Calculated properties

Q: What does r2SCAN+rVV10 give for the etch step *OH + *OH → *O + H2O(g) (H2O forming from OH and a neighbouring OH; once the site has reacted with 2 HCl) on bare a-HfO2 (1.19 nm² cell) (remark: one patch of a glass that a learned potential made)?
A: The atomic charge of the reacting H atom at the transition state from Bader analysis is 0.65 e.

Q: What does r2SCAN-D4/SMD//B3LYP-D4 give for the aqueous-phase oxidation of GeH(SiH3)(OH)-SiH3 (a cluster representing SiGe) at the Ge-Si bond by the HO2⁻ ion (3 further explicit waters, etchant at 1 mol/L, multistep oxidation) (remark: this method missed its lab check)?
A: The ΔGRC relative to isolated reactants (T = 25 °C) is 17.3 kJ/mol, the ΔG of the pre-cleavage intermediate measured from the separated reactants at 25 °C is 2.5 kJ/mol, the Gibbs energy of the second transition state relative to the separated reactants (Ge-O forms, Ge-Si breaks and O-O breaks, 25 °C) is 0.7 kJ/mol and the product-complex free energy at 25 °C, referenced to the free reactants is -447.3 kJ/mol.

Task: estimate the RPBE on rescaled rev-vdW-DF2 geometries result for a single Cu_Si defect 1.5 Å beneath the Si-terminated CoSi2(111) surface (Cu relaxes off the site) (remark: the same calculation in rev-vdW-DF2 missed its lab check on pure metals; the thin clean slab is slightly more stable with its upper planes slid).
Answer: Cu-for-Si substitution energy vs. solid copper and silicon 0.93 eV and E_seg (vs. equivalent site 6.1 Å deep, negative when this site is preferred) -0.28 eV

Q: What does PBE0-D3(BJ) give for the gas-phase reaction InF3(NMe3) → InF3 + NMe3?
A: The In-N bond length to the leaving ligand in the reactant is 2.253 Å, the summed Wiberg-Mayer bond order to the departing ligand is 0.38, the k_rel (relaxed force constant) of the bond undergoing dissociation is 121 N/m, the Σq_Bader over the atoms of the leaving ligand, reactant state is 0.18 e and the bond snapping energy (electronic, unrelaxed fragments) is 186 kJ/mol.

Task: estimate the optB88-vdW//rev-vdW-DF2 result for SiHF3/Ir(211) (remark: the same calculation in rev-vdW-DF2 missed its lab check on binding energies).
Answer: harmonic free energy of adsorption at 10 Pa and 200 °C 0.75 eV, harmonic free energy of adsorption at 10 Pa and 300 °C 0.96 eV and harmonic free energy of adsorption at 10 Pa and 400 °C 1.17 eV

Q: What does r2SCAN+rVV10 give for the etch step (*Si)2(*SiCl)Si• + NF3(g) → (*Si)2(*SiCl)SiF + NF2(g) (the dangling bond taking F from NF3) on silicon (100) surface in the 2×1 reconstruction with one chlorine atom at each end of every dimer (1.18 nm² cell) (remark: its k-points omit Γ, so the gap may be too wide)?
A: The lowest unoccupied energy level of the slab relative to vacuum after the reaction step and removal of any gaseous product is -4.77 eV.

Q: What does rev-vdW-DF2 give for an ordered monolayer of the thiol C12H23F3S (R-SH → RS* + ½ H2, R = 12,12,12-trifluorododecyl) on bare Cu(111) (4.55 molecules per nm², 1 per cell) (remark: this kind of calculation missed its lab check; without the metal adatoms that real thiolates bind; such changes were mostly too negative)?
A: The ΔΦ is 0.09 eV.

Q: What does rev-vdW-DF2 give for CHC(C)O/Mo(110)?
A: The minimum adsorbate–surface C–Mo distance is 2.06 Å, the minimum adsorbate–surface O–Mo distance is 2.16 Å, the maximum C-C bond length within the adsorbate is 1.49 Å, the r(C–H) within the adsorbate is 1.10 Å and the r(C–O) within the adsorbate is 1.40 Å.